Simulation summary

Task: estimate the rVV10 result for SnPb₃F₄Br₄ (Cm, #8) (+1.6% uniaxial strain along [010]).
Answer: atomic volume 27 Å³ per atom

Task: estimate the DFT-PBEsol result for MgRh₅ (R32, #155) (+2.4% biaxial strain in the (0001) plane).
Answer: atomic volume 14 Å³ per atom

Q: What does DFT-HSE06 give for Mn₄AlC (I422, #97)?
A: The atomic volume is 10 Å³ per atom.

Q: What does DFT (LDA) give for ordered In₀.₅Al₀.₂₅Ga₀.₂₅Se (I4̄2m, #121)?
A: The atomic volume is 24 Å³ per atom.

Task: estimate the DFT-HSE06 result for B2 RhAl.
Answer: atomic volume 13 Å³ per atom

Q: What does DFT (LDA) give for MgLi₂SiTe₄ (I4̄2m, #121) (+1% uniaxial strain along [100])?
A: The atomic volume is 29 Å³ per atom.

Q: What does PET-OMat-S (machine-learned potential) give for Ni₂AuGa (P4/mmm, #123) (+2.4% biaxial strain in the (001) plane)?
A: The atomic volume is 14 Å³ per atom.

Task: estimate the SG4 result for Mg₃Hf₄Zr₂ (P1̄, #2) (at 2 GPa).
Answer: atomic volume 22 Å³ per atom